Simulation summary

| Formula | Space group | Theory | DOS within ~0.2 eV of EF [states/eV per atom] |
|---|---|---|---|
| rhombohedral Ca4Se3 | #166 | BEEF-vdW | 0.158 |